crystal; symmetry; case; functional; remark; defect formation enthalpy ΔHf [eV]
VMoSr₄O₈; Cmmm; neutral Sr vacancy defect (site 1 of 2), 28-atom supercell, referenced to the pure elements; HSE06; doubtful: it includes the strain energy of another functional's geometry; 3.89
Pd₆Y₂B; Fm3̄m; neutral Y vacancy defect, 36-atom supercell, referenced to the pure elements; PBEsol; -; 2.91
ordered Zr₃Ga₀.₅Al₀.₅; P6̄m2; neutral Zr vacancy defect (site 1 of 2), 24-atom supercell, referenced to the pure elements; LDA; doubtful: it includes the strain energy of another functional's geometry; 2.32
ordered Hf₀.₅Ti₀.₅Se₁.₅Te₀.₅; Pm; neutral Se vacancy defect (site 1 of 3), 24-atom supercell, referenced to the pure elements; HSE06+D3(BJ); doubtful: it includes the strain energy of another functional's geometry; 3.69